First-principles data

Compound  Space group  System  Theory  Remark  Volume [Å³/atom]
CoMnPdPt  P4mm  -  GGA-PBEsol  doubtful: it relaxed to a cell whose proportions differ from the given one's by over 8%  13.2
VReTe4  P-6m2  at 0.5 GPa  rVV10  -  26.3
K3Na3Bi2  P-6m2  -  PET-OMat-S (machine-learned potential)  -  39.6
GeO8Si2Zr  P3  -  rigid-ion Morse (force field)  -  20.3